First-principles data

* LiZn(CO3)(OH) [Pmn21], O vacancy, site 2a at 0 0.53 0.94: DD-RSH-CAM (remark: further charges may be stable) transition level above valence band (+2/0) 4.16 eV, transition level below conduction band (+2/0) 4.87 eV